Computed values

PET-OMat-S (machine-learned potential) predicts that Os3As2 [P-3m1] (+4.5% shear strain between [0001] and [11-20]) has a lowest optical phonon at the zone centre (negative if imaginary) of 72.07 cm⁻¹.

r2SCAN predicts that Sn2Pb3Si3 [Cmm2] (+0.5% biaxial strain in the (001) plane) has a lattice constant a of 8.820 Å, a lattice constant b of 8.914 Å, a lattice constant c of 6.333 Å, a density of 6.292 g/cm³, a mean distance to the nearest neighbour of 2.601 Å and a shortest distance from Si to its first shell of neighbours of 2.451 Å.

PET-MAD-S 1.6 (machine-learned potential) predicts that wurtzite MgSe [P63mc] (-1.2% biaxial strain in the (10-10) plane) has a mean lattice thermal conductivity at 300 K of 21.71 W/(m K), a lattice thermal conductivity across the c axis at 300 K of 20.55 W/(m K), a lattice thermal conductivity along the c axis at 300 K of 24.04 W/(m K) and a mean lattice thermal conductivity at 300 K with a single isotope of each element of 23.76 W/(m K).

r2SCAN predicts that TiV3C2N2 [I4/mmm] has a density of 5.839 g/cm³, a mean distance to the nearest neighbour of 2.073 Å, a lattice constant a of 4.146 Å, a lattice constant c of 8.361 Å and a mean distance from the V site to its 6 nearest neighbours of 2.077 Å.

LC-ωPBE+SOC gives HfTiN2S [I4mm] a volume of 17.9 Å³/atom.

PBEsol predicts that ordered HgSe0.5Te0.5 [P3m1] (+2.25% uniaxial strain along [1-100], other dimensions held) has a lowest optical phonon at the zone centre (negative if imaginary) of 18.12 cm⁻¹.

LDA predicts that B5P2AsBi2 [C2] has a formation energy of 0.20 eV/atom.

PET-OMAD-S (machine-learned potential) predicts that zinc blende Si0.5Ge0.5 (+2.4% biaxial strain in the (111) plane) has a mean lattice thermal conductivity at 300 K of 86.85 W/(m K), a lattice thermal conductivity across the c axis at 300 K of 84.22 W/(m K), a lattice thermal conductivity along the c axis at 300 K of 92.10 W/(m K) and a mean lattice thermal conductivity at 300 K with a single isotope of each element of 118.4 W/(m K).